formula & space group & system & theory & result \\
\hline
L12-ordered AgAu$_3$ & - & (001) in-plane biaxial strain of +0.5% & r2SCAN meta-GGA & DOS within ~0.2 eV of E$_F$ 0.258 states/eV per atom; mean carrier speed at the Fermi energy 10.65 10⁵ m/s; strain energy E$_s$ 0.254 meV/atom; average in-plane stress (tensile positive) 0.465 GPa \\
BaCdBiF & P4/nmm, No. 129 & uniaxially strained by -1% along [001] & DFT (PBE) & strain energy E$_s$ 0.220 meV/atom; uniaxial stress (tension positive) -0.255 GPa \\
AgCuIn & P3m1 & - & DFT (PBE) & DOS within ~0.2 eV of E$_F$ 0.276 states/eV per atom \\
InGa$_2$Al$_2$N$_5$ & R3m, No. 160 & uniaxially strained by +3% along [1-100] & DFT (PBEsol) & lattice parameter along the a axis 3.273 angstrom; c 39.48 angstrom; calculated density 5.251 g/cm3; average nearest-neighbor distance 1.935 angstrom; shortest Al nearest-neighbour distance 1.864 angstrom; distance from aluminum to the furthest atom in its first coordination sphere 1.973 angstrom \\